DFT results

## tin sulfide (SnS2) (#72)
optB88-vdW results
lowest Γ-point phonon frequency excluding acoustic modes (imaginary reported as negative): 54.92 cm-1

## tetradymite-type Sb2SeTe2 (#166), under uniaxial strain of +3.6% in the [0001] direction, other dimensions fixed
PBE+D3(BJ) results
lowest Γ-point phonon frequency excluding acoustic modes (imaginary reported as negative): 45.81 cm-1

## cadmium mercury zinc telluride (CdHgZnTe3) (#156)
Stillinger-Weber (force field) results
lowest Γ-point phonon frequency excluding acoustic modes (imaginary reported as negative): 35.12 cm-1

## calcium bismuth niobium oxide (Ca2BiNbO6) (#123)
MACE-MPA-0 (machine-learned potential) results
lowest Γ-point phonon frequency excluding acoustic modes (imaginary reported as negative): -231.9 cm-1

## scandium yttrium nitride (Sc2YN3) (#71)
DFT (LDA) results
lowest Γ-point phonon frequency excluding acoustic modes (imaginary reported as negative): 158.1 cm-1

## strontium tin arsenide (SrSn2As2) (#166), (0001) in-plane biaxial strain of +1.6%, no out-of-plane cell relaxation
DFT-PBEsol results
lowest Γ-point phonon frequency excluding acoustic modes (imaginary reported as negative): 59.98 cm-1

## Pb2ZrTiO6 (Pmm2), +1% biaxial strain in the (001) plane
DFT-r2SCAN results
lowest Γ-point phonon frequency excluding acoustic modes (imaginary reported as negative): -59.57 cm-1

## ordered AlAs0.5Sb0.5 (#123), P = 4 GPa
PET-OMAD-S (machine-learned potential) results
lowest Γ-point phonon frequency excluding acoustic modes (imaginary reported as negative): -81.30 cm-1